First-principles data

According to r2SCAN+rVV10, a free-standing (110) film of 3 cation layers cut from polar orthorhombic (Pca21) Hf0.5Zr0.5O2 (polar axis c, Hf and Zr in alternate planes, bare) (remark: not checked against measurements; it may have no barrier to the lower form; only metastable) has a surface formation energy (mean of both faces) of 2.17 J/m2, a relative energy ΔE referenced to monoclinic P21/c bulk of 1697.9 meV per cation, an E_rel with respect to the lowest minimum located for this film of 224 meV per cation and an absolute electrostatic potential energy difference between the vacuum regions on either side of the slab of 0.04 eV.
At the ωB97M-V//ωB97X-D3(BJ) level, gaseous GaH(NMe2)2 (name: bis(dimethylamido)hydridogallium) shows an IE_v of 7.78 eV.
According to DFT-r2SCAN, a Zn atom (neighbours O at 1.89, 1.95 and 2.01 Å; H at 1.71 Å; nearest metal Zn at 2.75 Å; 1.71 Å from the defect) at an O vacancy holding two H (charge 0; as two H on metals; the missing O was bonded to 1 In and 3 Zn; nearest metals Zn at 2.0 Å, Zn at 2.1 Å, In at 2.4 Å, Zn at 2.6 Å and Zn at 2.6 Å) in In-Zn-O in the amorphous phase (In:Zn at. ratio 1:5) (remark: such values missed their lab check; a learned potential made the glass; the sign means little, as η is near 1) has a QCC C_Q for Zn-67 of 15.5 MHz and a η (EFG) of 0.98.
According to scalar-relativistic r2SCAN, an isolated neutral Ni–Y atom pair (lowest electronic state found, spin-unrestricted) has a number of unpaired electrons (nα − nβ) at r = 0.6 Å of 3, a number of unpaired electrons (nα − nβ) at r = 0.7 Å of 1, a number of unpaired electrons (nα − nβ) at r = 0.8 Å of 1, a number of unpaired electrons (nα − nβ) at r = 0.9 Å of 1, a number of unpaired electrons (nα − nβ) at r = 1 Å of 1 and a number of unpaired electrons (nα − nβ) at r = 1.1 Å of 1.
According to DFT-r2SCAN, a Zn atom (bonded to 4 O; 3.60 Å from the defect) at interstitial H (charge -1; as H on metal; nearest metals Zn at 1.6 Å, Ga at 2.4 Å, Zn at 2.8 Å, Zn at 2.9 Å and Zn at 3.0 Å) in a-In–Ga–Zn–O with cation ratio In:Ga:Zn = 1:3:6 (remark: not checked against measurements; a learned potential made the glass; usually not the lowest form at this charge; without the cell's charged background, about 0.2 eV higher per unit of positive charge; with the core hole its sign may differ) has a Zn 1s BE shift (initial state only) vs. mean Zn BE of the defect-free film of -0.12 eV and a Zn 1s BE shift (initial state only, same atom, defective minus pristine) of -0.04 eV.
According to DFT-r2SCAN, β-Ga2O3 (C2/m) with Nb on 4.17% of the Ga sites (1.6×10²¹ cm⁻³) (periodic array of neutral dopants, site beside 6 O, at the undoped r2SCAN lattice, site symmetry m) (remark: not checked against measurements) has an interatomic distance from Nb averaged over its first nearest neighbors (1NN) of 2.095 Å, a shortest Nb nearest-neighbor distance of 2.005 Å, a maximum Nb–ligand bond length of 2.167 Å, a magnitude of the Nb off-centring from the lattice site of 0.05 Å, a M_tot per dopant of 1.66 μ_B and an average nearest-neighbor distance of the replaced atom in the undoped crystal of 1.998 Å.
According to rev-vdW-DF2//r2SCAN+rVV10, MoO2Br2 adsorbed on a full inhibitor layer of acetylacetone (enol) (bound by Hacac + NH2* → C5H7O2* + NH3; 3.4 per nm²), less one molecule per cell, on amorphous Si3N4 with surface densities of 4.3 NH2 and 4.3 NH per nm² (1.16 nm² cell) (remark: not checked against measurements; one patch of a glass that a learned potential made; the slab has a lower form) has an E_ads of the molecule (negative = bound) of -0.80 eV.
According to DFT-HSE06, a Cu–N defect pair (Cu_i–N_O) in corundum (alumina) (in its lowest form at each charge) (remark: not checked against measurements) has a (+/0) level relative to the valence band maximum of 3.85 eV, a pressure dependence of the (+1/0) level above EV, d(ET − EV)/dP of 3 meV/GPa and a d(EC − ET)/dp, +1/0 level of 48 meV/GPa.
According to RPBE, the Σ73 (981)[-111] symmetric tilt grain boundary in fcc Al (remark: not checked against measurements; a lower structure may exist; the work of separation may be too high; may not be converged; may depend on the cell's size) has a separation work of 1.52 J/m2.
According to RPBE//rev-vdW-DF2, AlH3(N(CH3)3) adsorbed at the Al/Ir-terminated (110) face of IrAl (remark: the same calculation in rev-vdW-DF2 missed its lab check on binding energies) has a harmonic Gibbs free energy of adsorption at 10 Pa and 200 °C of -1.44 eV, a harmonic Gibbs free energy of adsorption at 10 Pa and 300 °C of -1.18 eV and a harmonic Gibbs free energy of adsorption at 10 Pa and 400 °C of -0.93 eV.
At the HISS level, an oxygen vacancy near the a-Al2O3/β-Ga2O3(-201) interface (3.4 Å into the amorphous Al2O3 from interface 2, at a site bonded to 3 Al) (remark: one site in one model; shallow levels aren't counted; a nearby site is lower; a lower state of another sort isn't counted; a lower structure may be missing) shows a stable charge with the Fermi level at the VBM of β-Ga2O3 of 2 e and a stable charge with the Fermi level at the CBM of β-Ga2O3 of 0.00 e.
At the PBEsol + Landauer transport level, N at the Σ5 (210)[001] symmetric tilt boundary in body-centred cubic Mo (interstitial, 1.13 solute atoms per nm²) (remark: the same calculation in r2SCAN missed its lab check on pure metals' clean boundaries; may not be converged) shows an added area-specific resistance vs. the undoped boundary of 0.029 fΩ m², a resistance-area product of 0.937 fΩ m², a mean electron reflection probability of 54.0 % and a G/A (Landauer) of 0.5763 ×10¹⁵ S/m².
According to HSE06-D3(BJ)//r2SCAN+rVV10, the reaction O-H* + Hf(NMe2)4 → O-Hf(NMe2)3* + HNMe2 (Hf(NMe2)4 = tetrakis(dimethylamido)hafnium) on hydroxylated m-ZrO2(-111) with 4.5 × 10¹⁴ bridging OH/cm² (1.33 nm² cell) (remark: r2SCAN+rVV10 missed its lab check on barriers) has a transition-state energy relative to the separated reactants of -2.70 eV.
According to DFT-r2SCAN, a N–B defect pair (N_O–B_Si) in low quartz (silica) (charge +1, C1 symmetry, atom: the defect's B, with 2 O and 1 N as neighbours) has a largest wavenumber from the one-atom partial Hessian (rest of the lattice frozen) of 1265 cm⁻¹, a second-highest vibrational wavenumber from the single-atom partial Hessian (all other atoms frozen) of 967 cm⁻¹ and a lowest vibrational wavenumber from the single-atom partial Hessian (all other atoms frozen) of 610 cm⁻¹.
According to PW6B95-D3(BJ)//ωB97X-D3(BJ), the gas-phase conversion of SiCl4 to SiCl3OOH via protonolysis by H2O2 with release of HCl (remark: the same calculation in ωB97M-V missed its lab check on activation energies) has a 298 K activation enthalpy for the singlet channel measured from the separated-reactant asymptote of 98.0 kJ mol⁻¹.
According to ωB97M-V//ωB97X-D3(BJ), the gas-phase dissociative electron attachment e⁻ + MoOClI → MoClI + O⁻ (remark: not checked against measurements; unsure, as CCSD(T) disagrees) has an Eth (thermochemical, 0 K) of 5.01 eV.
At the RPBE + transition-state theory with r2SCAN vibrations level, hafnium monosilicide (Pnma) (0.2 at.% excess Si) (remark: the same calculation in r2SCAN missed its lab check on diffusion in compounds; a lower path may exist) shows a local Arrhenius slope at 300 °C, as an activation energy, of the net-transport (not tracer) diffusivity of Hf in the b direction of 3.06 eV, a log10 of the mass-transport (non-tracer) diffusion coefficient of Hf along the b axis in cm²/s at 100 °C of -46.7, a log10 of the mass-transport (non-tracer) diffusion coefficient of Hf along the b axis in cm²/s at 300 °C of -32.3 and a log10 of the mass-transport (non-tracer) diffusion coefficient of Hf along the b axis in cm²/s at 400 °C of -28.3.
At the r2SCAN ΔSCF level, an O atom (neighbours Ga at 1.91 Å (which has 4 O), Zn at 2.04 Å (4 O), In at 2.14 Å (5 O), In at 2.21 Å (6 O); 3.8 Å from the defect) at an O vacancy (charge +2; the missing O was bonded to 2 In, 1 Ga and 1 Zn; nearest metals Ga at 2.3 Å, In at 2.3 Å, In at 2.5 Å, Zn at 2.7 Å and In at 3.6 Å) in a-In–Ga–Zn–O with cation ratio In:Ga:Zn = 4:1:1 (remark: not checked against measurements; a learned potential made the glass; includes a lasting rearrangement of the glass; without the cell's charged background, about 0.2 eV higher per unit of positive charge) shows a XPS chemical shift ΔEb of the O 1s level relative to its mean in the defect-free film of 0.72 eV.
According to ωB97X-D3(BJ), gaseous OsBr4⁺ (doublet, cation of: osmium tetrabromide) has an energy of zero-point vibrations of 0.099 eV, a lowest harmonic wavenumber ν̃_min of 42 cm⁻¹ and a highest harmonic frequency of 344 cm⁻¹.
At the RPBE ΔSCF on r2SCAN+rVV10 geometries level, a C atom (bonded to 3 H and Si; one of 3 alike) of gaseous (hexafluoroacetylacetonato)(vinyltrimethylsilane)copper (Cu(hfac)(vtms)) (isolated molecule) (remark: its lab check passed, but lacked some of these elements) shows a C 1s core ionization energy (vacuum-level reference, calibrated using one measured peak) of 289.86 eV and a carbon 1s core-electron binding energy shift (ΔCEBE) from C bonded to 4 H in gaseous CH4 of -0.98 eV.
At the r2SCAN ΔSCF level, the nearest metal to an H on metal at interstitial H (charge -1) in a-In–Ga–Zn–O with cation ratio In:Ga:Zn = 2:2:1 (remark: not checked against measurements; a learned potential made the glass; some sites aren't minima in HSE06; some sites include a lasting rearrangement of the glass; most sites probably have a lower form) shows a 1-standard-deviation spread of the In 3d XPS chemical shift over the 15 sites at which that atom is indium of 0.25 eV.
According to RPBE//r2SCAN+rVV10, (dimethylamino)dimethyl(3,3,3-trifluoropropyl)silane adsorbed on bare Cu(111) surface (0.88 nm² cell) (remark: not checked against measurements; crowded by its periodic images) has an E_ads of the molecule (negative = bound) of 1.01 eV.
At the r2SCAN+rVV10 level, polar orthorhombic (Pca21) HfO2 with La on 3.12% of the cation sites, Gd on 3.12% of the cation sites and compensating vacancies on 1.56% of the O sites (stress-free, one quasi-random Hf30LaGdO63 cell) shows an effective coordination number around La of 6.3, a mean bond length at La sites of 2.399 Å, an effective coordination number around Hf of 6.7, a mean bond length at Hf sites of 2.129 Å, an effective coordination number around Gd of 6.8 and a mean bond length at Gd sites of 2.291 Å.
At the LAK ΔSCF on r2SCAN geometries level, an In atom (with a share of the trapped electrons; neighbours O at 2.08, 2.30, 2.40 and 2.42 Å; nearest metal Zn at 2.78 Å; 4.0 Å from the defect) at interstitial H (charge -1; as a hydroxyl; nearest metals Ga at 2.4 Å, Zn at 2.5 Å, Ga at 2.6 Å, Zn at 2.6 Å and Zn at 3.0 Å) in low-density a-InGaZnO4 (ρ = 5.24 g/cm³) (remark: not checked against measurements; a learned potential made the glass; metals trap two of the electrons, and in HSE06 such forms are almost never as stable as charge +1; includes a lasting rearrangement of the glass; without the cell's charged background, about 0.2 eV higher per unit of positive charge) shows a XPS chemical shift ΔEb of the In 3d level relative to its mean in the defect-free film of -0.06 eV.
According to B3LYP-D4/C-PCM, the first intermediate in the aqueous cleavage of the Si-N bond of Si(NHSiH3)2(NH2)-NH2 (a cluster model of silicon nitride) by water (helped by H3PO4) (3 further explicit waters, etchant at 1 mol/L, associative path; at this point: adduct) has a distance between the central Si and the leaving N of 1.745 Å, a new Si–O bond length of 1.815 Å and an angle subtended at the central atom by the added group and the leaving group of 94 °.
At the scalar-relativistic ωB97M-V level, an isolated pair of neutral P and Zr atoms (lowest electronic state found, spin-unrestricted) (remark: unlike r2SCAN's) shows a number of unpaired electrons (nα − nβ) at r = 1 Å of 1, a number of unpaired electrons (nα − nβ) at r = 1.3 Å of 1, a number of unpaired electrons (nα − nβ) at r = 1.4 Å of 1 and a number of unpaired electrons (nα − nβ) at r = 1.5 Å of 1.
At the r2SCAN+rVV10 level, isolated B adatom on an unsupported hBN monolayer (remark: the conduction band edge is a weakly bound state; such values missed their lab check) shows a donor ionization energy (+/0) of 3.81 eV and a (0/−) level's depth below the conduction band minimum of 1.35 eV.
At the LC-ωPBE-D3(BJ)/SMD//B3LYP-D4 level, the aqueous cleavage of the Si-H bond of Si(AsH2)(SiH3)(OH)-H (a cluster model of silicon with arsenic) by OH⁻ (3 further explicit waters, etchant at 1 mol/L, associative path) (remark: this method missed its lab check; in ωB97M-V/SMD it lies below a neighboring minimum, so is no barrier from that side) shows a free energy of the third activated complex (H transfer) relative to the sum of the individual reactant free energies at 25 °C of 26.4 kJ mol⁻¹.
At the optB88-vdW//rev-vdW-DF2 level, an atomic F adsorbate on the Al termination of RuAl(100) after preadsorption of CH3 to a surface density of 5.6 per nm² (1.07 nm² cell) (remark: the same calculation in rev-vdW-DF2 missed its lab check on clean surfaces) shows an adsorption energy ΔE_ads (exothermic negative) of -5.59 eV and a ΔE_ads relative to the clean surface (positive = weaker adsorption) of 0.38 eV.
According to r2SCAN+rVV10, the etch step (*Ge)SiF3 + HF(g) → *GeH + SiF4(g) (HF breaking the last Si-Ge back bond; once the site has reacted with 2 F2) on (100)-(2×1) Si0.5Ge0.5 with one F on each dimer atom (at a site where one Si atom starts bonded to F at 1.56, F at 1.59, F at 1.59, Ge at 2.36 Å, 1.22 nm² cell) (remark: not checked against measurements; one random arrangement of the alloy) has an E_ads before reaction (negative = bound) of -0.52 eV.
According to DFT-HSE06, interstitial Hf in diamond cubic Si (Fd-3m) (charge 0, spin 1, about C3v symmetry, nucleus: Si with 4 Si at 2.35 to 2.36 Å, 5.95 Å from the atom with the most spin, mean of 6 alike) (remark: the ground state is unsure; sensitive to the k-mesh; the isotropic part lacks core polarization) has a ²⁹Si isotropic hyperfine coupling constant of -6.55 MHz and an anisotropic ²⁹Si hyperfine constant b (A∥ = a + 2b) of -0.36 MHz.
At the r2SCAN-D4//ωB97X-D3(BJ) level, the reactant complex of the gas-phase protolysis Pt(CH3)2(cod) + HCOOH → Pt(HCOO)(CH3)(cod) + CH4 (singlet; cod: 1,5-cyclooctadiene) (remark: not checked against measurements) shows a H − H(separated reactants) at 298 K of -37.1 kJ mol⁻¹.